Calculated properties

crystal, space group, experiment, functional, result
bismuth phosphide (BiP5), P-1, -, HSE, calculated least direct gap 0.22 eV; calculated band gap with spin-orbit coupling 0.10 eV
orthorhombic bismuth metasilicate, Cmc2_1, -, HSE, calculated least direct gap 4.04 eV; calculated band gap with spin-orbit coupling 3.66 eV
InTeS, P2_1/c, -, HSE, calculated least direct gap 1.15 eV; calculated band gap with spin-orbit coupling 1.11 eV
orthorhombic potassium perchlorate, -, band gap 6.0 eV (approximate value), HSE, calculated least direct gap 8.18 eV
Gd3In5O12, Ia-3d, -, HSE, calculated least direct gap 3.40 eV
zinc beryllium selenide (Zn3BeSe4), P-43m, -, HSE06+D3, calculated least direct gap 3.15 eV; calculated band gap with spin-orbit coupling 3.01 eV; density 5.25 g/cm³; energy above competing phases 20 meV/atom
thallium scandium sulfide (TlScS2), R-3m, -, HSE, calculated least direct gap 2.61 eV; density 5.58 g/cm³
AuAg2SbS4, I-42m, -, HSE, calculated least direct gap 0.79 eV; calculated band gap with spin-orbit coupling 0.70 eV; density 5.68 g/cm³; energy above competing phases 90 meV/atom
Ca2AsO3N, Pnma, -, HSE, calculated least direct gap 4.33 eV; calculated band gap with spin-orbit coupling 4.33 eV
HfTeO5, Cc, -, HSE, calculated least direct gap 3.11 eV
magnesium scandium telluride (MgSc2Te4), C2/m, -, HSE, calculated least direct gap 1.53 eV; calculated band gap with spin-orbit coupling 0.80 eV; density 5.02 g/cm³; energy above competing phases 27 meV/atom
β-gallium(III) oxide, C2/m, "smallest direct gap 4.9 eV (β, ARPES)", HSE, calculated least direct gap 4.26 eV
lithium tantalate (LiTaO3), Pnma, "LiTaO3 (R3c): smallest direct gap 4.9 eV (298 K), band gap 4.7 eV; LiTaO3 (trigonal, R3c): density 7.45 g/cm³ (single crystal, 298 K)", r2SCANh, calculated least direct gap 4.07 eV; calculated band gap with spin-orbit coupling 4.07 eV; density 7.79 g/cm³; energy above competing phases 113 meV/atom
AgIn3As2Te2, P-4m2, -, HSE, calculated least direct gap 0.41 eV; calculated band gap with spin-orbit coupling 0.23 eV
Cs3In2Cl9, R-3c, -, HSE, calculated least direct gap 5.03 eV; calculated band gap with spin-orbit coupling 5.03 eV; density 3.41 g/cm³; energy above competing phases -14 meV/atom
Cd2GeSiP4, I-4, -, HSE, calculated least direct gap 2.08 eV; calculated band gap with spin-orbit coupling 2.07 eV